crystal & functional & remark & base-10 logarithm of the high-pressure-limit probability of reaction per collision at 100 °C & base-10 logarithm of the high-pressure-limit probability of reaction per collision at 200 °C & base-10 logarithm of the high-pressure-limit probability of reaction per collision at 300 °C & base-10 logarithm of the high-pressure-limit probability of reaction per collision at 400 °C \\
\hline
the gas-phase protolysis MoOCl4 + CH3SH → MoO(CH3S)Cl3 + HCl & transition-state theory with Eckart tunneling on ωB97M-V//ωB97X-D3(BJ) & this method missed its lab check on rates & -7.6 & -7.1 & -6.8 & -6.5 \\